{"compound": "NH2- and H-passivated Si(100)-2×1 with one of each per dimer, lined up on opposite sides of the dimer row", "system": "reaction N-H* + Sn(NMe2)4 → N-Sn(NMe2)3* + HNMe2 (first ligand exchange), 1.18 nm² cell", "method": "HSE06-D3(BJ)//r2SCAN+rVV10", "remark": "not checked against measurements", "adsorption energy prior to reaction (negative values indicate binding) [eV]": -0.88, "reaction energy from separated reactants to separated products [eV]": -0.70, "energy of reaction ΔEr at the most favourable site studied (reactants and products both separated) [eV]": -0.86, "reaction energy from isolated reactants to adsorbed products (before desorption) [eV]": -0.82, "ΔE_des (gaseous product) [eV]": 0.12}
{"compound": "alpha-cristobalite SiO2 (101) surface, single silanol coverage 4.9 /nm²", "system": "reaction O-Co(C5H5)* + HCOOH → O-Co(O2CH)* + CpH (co-reactant's ligand exchange; following O-H* + CoCp2 → O-Co(C5H5)* + CpH; the grafted Co is bonded to one O and one OH of the surface), 1.63 nm² cell", "method": "r2SCAN+rVV10", "remark": "not checked against measurements; its electronic state is in doubt; the reference surface isn't in its lowest form", "adsorption energy prior to reaction, negative for binding [eV]": -1.08, "reaction energy from separated reactants to separated products [eV]": -0.07, "energy of reaction from isolated reactants to isolated products, at the best site identified [eV]": -0.18, "reaction energy from separated reactants to adsorbed products, before desorption [eV]": -0.49}
{"compound": "H-passivated Ge(001)-(2×1)", "system": "reaction SnCl4(g) + H* → SnCl3* + HCl(g) (exchange with a surface group; the two bonds swap partners) at a surface Sn atom next to Ge, 2.56 nm² cell", "method": "HSE06-D3(BJ)//r2SCAN+rVV10 with a ωB97M-V cluster correction", "remark": "not checked against measurements", "adsorption energy prior to reaction, negative for binding [eV]": -0.59, "reaction energy from separated reactants to separated products [eV]": -0.80, "reaction energy from separated reactants to adsorbed products, before desorption [eV]": -1.00, "energy required to desorb the gaseous product [eV]": 0.20}
{"compound": "amorphous Si2N2O with NH2, OH and NH surface densities of 1.7, 3.4 and 3.4 nm⁻², respectively", "system": "etch step (*NH)2(*O)Si(OH) + HF(g) → (*NH)2SiF(OH) + *OH (HF breaking the Si-O back bond, with a neighbouring group of the surface as the proton's relay), at the Si that starts bonded to O at 1.62, O at 1.66, N at 1.70 and N at 1.73 Å, whose 1.66 Å bond breaks, 1.18 nm² cell", "method": "HSE06-D3(BJ)//r2SCAN+rVV10", "remark": "not checked against measurements; one patch of a glass that a learned potential made; one site of one small amorphous model; the surface is metastable, as it has a lower form", "pre-reaction adsorption energy (negative = favorable) [eV]": -0.80}